V2PtGa (P4/mmm) / r2SCAN / Pt-site Vzz -33.6 ×10²¹ V/m² / asymmetry parameter of the electric field gradient at Pt 0.00
Ag1 Ba2 Cu1 F2 S2 (P-4m2) / r2SCAN with spin–orbit coupling / intrinsic Seebeck coefficient along the a axis at 900 K -520 μV K⁻¹ / intrinsic c-axis thermopower at 900 K -1121 μV K⁻¹
F4 H3 K1 (R-3c), holes / HSE06 with spin–orbit coupling (remark: The holes are so heavy that they may hop rather than move in bands, which the calculation assumes) / thermopower S with 1e+18 carriers/cm³ at 900 K 990 μV K⁻¹ / thermopower S with 1e+19 carriers/cm³ at 900 K 792 μV K⁻¹ / thermopower S with 1e+20 carriers/cm³ at 900 K 594 μV K⁻¹ / thermopower S with 1e+21 carriers/cm³ at 900 K 396 μV K⁻¹
Au1 Ca2 Ni2 (Immm), 197Au Mössbauer spectrum / r2SCAN / Au quadrupole splitting 2.82 mm/s / Au-site Vzz 24.2 ×10²¹ V/m² / asymmetry parameter of the electric field gradient at Au 0.80
Au2 S2 Sr1 (I4_1/amd), 197Au Mössbauer spectrum / r2SCAN+rVV10 / Au quadrupole splitting -5.23 mm/s / Au-site Vzz -48.4 ×10²¹ V/m² / asymmetry parameter of the electric field gradient at Au 0.34
NaPb2IrO6 (R3), 193Ir Mössbauer spectrum / r2SCAN / Ir quadrupole splitting -0.67 mm/s / Ir-site Vzz -4.34 ×10²¹ V/m² / asymmetry parameter of the electric field gradient at Ir 0.00
Po2 S1 Sb2 (R-3m) / r2SCAN+rVV10 / E_f -0.1 eV atom⁻¹
Tm3Pt (Pnma) / r2SCAN / Pt-site Vzz 27.5 ×10²¹ V/m² / asymmetry parameter of the electric field gradient at Pt 0.51
Pt2 Sr3 Zn3 (Cmcm) / r2SCAN / Pt-site Vzz -7.77 ×10²¹ V/m² / asymmetry parameter of the electric field gradient at Pt 0.96
IrAs3 (iridium triarsenide) (Im-3), at T = 600 K / r2SCAN / 50% quantile of the κL-weighted phonon frequency distribution for a 100 nm grain size 75 cm⁻¹ / 90% quantile of the κL-weighted phonon frequency distribution for a 100 nm grain size 162 cm⁻¹
Hf2 N2 S1 (P-3m1), Nb substitutional on Hf, growth conditions most conducive to defect formation / r2SCAN with HSE06 band edges / E_f(q = +1, EF = E_VBM) -0.75 eV / E_f(q = 0, EF = E_VBM) 1.00 eV
alpha-PbO2-type germanium dioxide, C substitutional on O, growth conditions most conducive to defect formation / r2SCAN with HSE06 band edges / E_f(q = +4, EF = E_VBM) -3.33 eV / E_f(q = +3, EF = E_VBM) -1.63 eV / E_f(q = +2, EF = E_VBM) -0.02 eV
Au1 K1 S2 (P4/mbm), 197Au Mössbauer spectrum / r2SCAN+rVV10 / Au quadrupole splitting 2.54 mm/s / Au-site Vzz 23.2 ×10²¹ V/m² / asymmetry parameter of the electric field gradient at Au 0.45
Fe1 Mn3 Ti4 (P4/mmm) / r2SCAN / Pugh's ductility index (B/G) 1.57
F11 O1 V4 (P1) / r2SCAN with spin–orbit coupling / magnetocrystalline anisotropy energy per unit volume 0.029 MJ/m³ / anisotropy energy E_ani 0.0091 meV per magnetic atom
Ag3InAl2Se6 (I-4) / r2SCAN with spin–orbit coupling (remark: The undoped crystal's own electrons and holes change the coefficient by 10 μV/K or more up to 10¹⁸ per cm³ at 900 K, and the second set's often at heavier doping and lower temperature too. Those values hang on the gap, and on giving electrons and holes the same relaxation time. r2SCAN usually makes a gap too narrow. HSE06 gives these bands a gap of 1.75 eV) / intrinsic thermopower at 600 K -863 μV K⁻¹
Au6 Ca1 La2 (P6/mmm) / r2SCAN / Au-site Vzz 32.7 ×10²¹ V/m² / asymmetry parameter of the electric field gradient at Au 0.21 / absolute value of eQV_zz/h at the gold nucleus 432 MHz / maximum gold nuclear quadrupole resonance (NQR) frequency 218 MHz
RbLiMoO4 (rubidium lithium molybdate) (Cc), electrons / HSE06 with spin–orbit coupling (remark: The electrons are so heavy that they may hop rather than move in bands, which the calculation assumes) / thermopower S with 1e+21 carriers/cm³ at 300 K -176 μV K⁻¹
K3NaTh2O6 (C2/c), Nb on Th's site, site 4e at 0 0.25 0.25 / r2SCAN with HSE06 band edges / ZPL position for hole capture by a center of charge 0 4.29 eV / Franck–Condon shift for hole capture at charge 0 1.15 eV / average phonon energy ⟨ħω⟩ for hole trapping at a defect of charge 0 63 meV / lower bound on the Huang–Rhys factor S for hole capture in charge state 0 18.4 / classical energy barrier for hole capture by multiphonon emission at charge 0 2.13 eV / peak photon energy emitted if hole capture by the 0 charge state is radiative 3.13 eV
Cu2HgSiTe2Se2 (Fmm2) / r2SCAN+rVV10 / √⟨u²⟩ per Cartesian component for Cu at 0 K 0.054 Å / √⟨u²⟩ per Cartesian component for Hg at 0 K 0.047 Å / √⟨u²⟩ per Cartesian component for Si at 0 K 0.050 Å / √⟨u²⟩ per Cartesian component for Te at 0 K 0.039 Å / √⟨u²⟩ per Cartesian component for Se at 0 K 0.044 Å
Au2 Pd7 (P-31m) / r2SCAN / Au-site Vzz 1.38 ×10²¹ V/m² / asymmetry parameter of the electric field gradient at Au 0.00 / absolute value of eQV_zz/h at the gold nucleus 18.3 MHz / maximum gold nuclear quadrupole resonance (NQR) frequency 9.15 MHz
Ir3 Ti4 V1 (Pmmm) / r2SCAN with spin–orbit coupling / magnetocrystalline anisotropy energy per unit volume 0.082 MJ/m³ / anisotropy energy E_ani 0.060 meV per magnetic atom
Ca2 Ge1 N4 Si1 (I-4), vacancy on the Ca sublattice, Wyckoff 2c, x = 0, y = 0.5, z = 0.25, at equilibrium with the competing phases the host would decompose into / r2SCAN with HSE06 band edges / E_f(q = +4, EF = E_VBM) 1.82 eV / E_f(q = +2, EF = E_VBM) 2.94 eV
Eu1 O8 P2 Sr2 (R-3m) / r2SCAN with spin–orbit coupling / mL(Eu) with spins along the c direction 0.006 μB / μ_orb of Eu (spins ∥ a) 0.005 μB